First-principles data

1. MoNbSi6W [No. 42], under biaxial strain of +1.6% in the (001) plane, other dimensions fixed: GGA-PBEsol ⟨dNN⟩ 2.624 Å, distance from silicon to the closest atom in its first coordination shell 2.612 Å, d_max from Si to its first coordination shell 2.697 Å
2. FeMnP2Te6, 2D sheet: optB86b-vdW net magnetization 0.48 μB per atom
3. MnO4Ti [No. 65], under biaxial strain of +2.4% in the (100) plane: CHGNet 0.3.0 (machine-learned potential) ΔE vs. the undeformed cell 12.56 meV per atom, mean biaxial stress (tension positive) 8.155 GPa
4. Li2VNbO6 [R3]: GGA-PBE cell volume per atom 10.4 Å³ per atom
5. Bi2SbScTe6 [No. 160], under biaxial strain of +1.2% in the (0001) plane: PBE+D3(BJ) reciprocal of the direction-averaged inverse hole effective mass 0.121 m₀, ΔE vs. the undeformed cell 1.933 meV per atom, mean biaxial stress (tension positive) 0.807 GPa
6. AlInO3 [No. 74], under biaxial strain of +2% in the (010) plane, other dimensions fixed: GGA-PBE calculated band gap Eg 1.42 eV
7. N2RuTa [No. 156]: GGA-PBE cell volume per atom 12.6 Å³ per atom
8. MgN2Sn [No. 160], at 2.5 GPa: PET-OMAD-S (machine-learned potential) lowest zone-center optical phonon frequency (negative if imaginary) 121.5 cm^-1
9. CoCu4In [No. 36]: GGA-PBE highest spin moment of any atom 1.470 μB
10. Co2Hf [No. 227]: GGA-PBE density of electronic states g(E) within roughly 0.2 eV on either side of the Fermi level 1.444 states/eV per atom
11. HfMoN2 [P-3m1]: rev-vdW-DF2 (remark: doubtful) density of electronic states g(E) within roughly 0.2 eV on either side of the Fermi level 0.270 states/eV per atom
12. AgK5Se3 [No. 189]: PET-OMat-S (machine-learned potential) formation energy -0.86 eV atom⁻¹
13. 1T-VS2 [P-3m1], on the lattice of CrS2: rVV10 net magnetization 0.33 μB per atom
14. Ge7Si4Sn [No. 156], under biaxial strain of +1% in the (0001) plane: PET-MAD-S 1.6 (machine-learned potential) ΔE vs. the undeformed cell 2.195 meV per atom, mean biaxial stress (tension positive) 1.525 GPa
15. β-SeSn: HSE06@PBE calculated smallest valence-to-conduction band gap at the same k-point 0.643 eV [observed: SeSn (Pnma): smallest direct gap = 1.3 eV]
16. β-NiZn [No. 221]: GGA-PBEsol (remark: doubtful: the average over energy may be far from the value at the Fermi level itself, and can even change the other way) density of electronic states g(E) within roughly 0.4 eV on either side of the Fermi level 0.503 states/eV per atom